{"compound": "ZnNa₄PCl₃", "space_group": "P4/nmm", "method": "r2SCAN+rVV10 with independent particles and HSE06's gap, at long wavelengths", "independent-particle birefringence Δn in the long-wavelength limit": 0.063, "zero-frequency IPA refractive index n(0)": 2.00}
{"compound": "Dy₂O₂Te", "space_group": "C2/c", "method": "DFT-HSE06", "remark": "4f levels left out", "theoretical band gap Eg [eV]": 2.1}